DFT results

- monoclinic SnGe₂Te₆ (space group C2/c, no. 15): r2SCAN meta-GGA volume per atom 36.8 Å^3/atom
- rhombohedral CsAcSSe (space group R3m, no. 160): r2SCAN meta-GGA CBM effective mass 0.59 mₑ